As<sub>3</sub>GaIn<sub>2</sub> [P3m1], neutral Ga antisite on the In site (site 2 of 2), 24-atom supercell, referenced to the pure elements by PET-MAD-S 1.6 (machine-learned potential) -> E<sub>form</sub> -0.10 eV
CoIr(001) surface [C2/m], 8.6-Å-thick slab by RPBE -> work function Φ 4.43 eV
AuCuSn<sub>2</sub>(10-10) surface [P-3m1], 7.3-Å-thick slab by GGA-PBEsol -> E<sub>surf</sub> 0.86 J m-2
stishovite (O<sub>2</sub>Si) [P4<sub>2</sub>/mnm], neutral vacancy on the Si sublattice, supercell of 24 atoms, under silicon-rich conditions by LDA (remark: doubtful: it includes the strain energy of another functional's geometry) -> E<sub>form</sub> 14.70 eV